- substrate-free ZrO2 film with a thickness of 8 cation layers, cut parallel to the (101) plane of the polar Pca21 crystal, polar axis c, with 3 × (O replaced by NH) on each face per 37 Å² cell: r²SCAN+rVV10 (remark: not checked against measurements; it may have no barrier to the lower form; only metastable) mean cation Bader charge in cation layer 1 (counted from the polarization's positive face) 2.50 e, mean cation Bader charge in cation layer 2 (counted from the polarization's positive face) 2.60 e, mean cation Bader charge in cation layer 3 (counted from the polarization's positive face) 2.66 e, mean cation Bader charge in cation layer 4 (counted from the polarization's positive face) 2.68 e, mean cation Bader charge in cation layer 5 (counted from the polarization's positive face) 2.68 e, mean cation Bader charge in cation layer 6 (counted from the polarization's positive face) 2.68 e